Computed values

The F$_{O}$–Sc$_{Hf}$ pair in ordered Hf$_{0.5}$Zr$_{0.5}$O$_{2}$ (space group Pc) (polar orthorhombic phase, Hf and Zr in alternate (001) planes, charge +1, spin 1/2, on the O site with 2 Hf and 1 Zr at a mean 2.11 Å, about C1 symmetry, nucleus: F with 1 Sc at 2.15 Å, 1 Hf at 2.26 Å and 1 Zr at 2.27 Å, part of the defect, 2.95 Å from the atom with the most spin) was studied in DD-PBE0 on HSE06 geometries (remark: a lower, rearranged state exists), where its isotropic ¹⁹F hyperfine coupling constant equals -2.39 MHz, its anisotropic ¹⁹F hyperfine constant b (A∥ = a + 2b) equals 1.86 MHz and its atomic spin population (Voronoi partitioning) equals -0.001 electrons. Within DD-PBE0 on HSE06 geometries, the Cd$_{Ga}$–F$_{i}$ pair in wurtzite GaN (space group P6$_{3}$mc) (charge -1, spin 1/2, about C1 symmetry, nucleus: F with 3 Ga at 1.99 to 2.17 Å, 1 N at 2.24 Å and 1 Cd at 2.37 Å, part of the defect, 2.24 Å from the atom with the most spin) is found to have an isotropic ¹⁹F hyperfine coupling constant of 87.4 MHz, an anisotropic ¹⁹F hyperfine constant b (A∥ = a + 2b) of 98.9 MHz and an atomic spin population (Voronoi partitioning) of 0.046 electrons. The S$_{C}$–F$_{i}$ pair in 4H-SiC (space group P6$_{3}$mc) (4H polytype, charge 0, spin 1/2, on the hexagonal site of C, about Cs symmetry, nucleus: F with 3 Si at 1.88 to 1.95 Å, part of the defect, 4.38 Å from the atom with the most spin) was studied in r2SCAN on HSE06 geometries (remark: probably depends on the cell's size; in a test radical the isotropic part was over 25% off the all-electron value), where its isotropic ¹⁹F hyperfine coupling constant equals 4.70 MHz and its anisotropic ¹⁹F hyperfine constant b (A∥ = a + 2b) equals 2.94 MHz. Within PBEsol on HSE06 geometries, S on O's site next to interstitial F in monoclinic HfO2 (space group P21/c) (charge 0, spin 1/2, on the O site with 3 Hf at a mean 2.08 Å, about C1 symmetry, nucleus: F with 3 Hf at 2.24 to 2.52 Å, 4 O at 2.38 to 2.55 Å and 1 S at 2.54 Å, part of the defect, 2.54 Å from the atom with the most spin) (remark: this charge is never the stable one; in a test radical the isotropic part was over 25% off the all-electron value) is found to have an isotropic ¹⁹F hyperfine coupling constant of 19.8 MHz and an anisotropic ¹⁹F hyperfine constant b (A∥ = a + 2b) of 26.4 MHz. Within r2SCAN on HSE06 geometries, the F$_{O}$–Zr$_{Al}$ pair in corundum (Al$_{2}$O$_{3}$) (charge +1, spin 1/2, about C1 symmetry, nucleus: F with 2 Al at 1.79 to 1.98 Å and 1 Zr at 2.12 Å, part of the defect, 2.12 Å from the atom with the most spin) (remark: in a test radical the isotropic part was over 25% off the all-electron value) is found to have an isotropic ¹⁹F hyperfine coupling constant of 210 MHz and an anisotropic ¹⁹F hyperfine constant b (A∥ = a + 2b) of 60.2 MHz.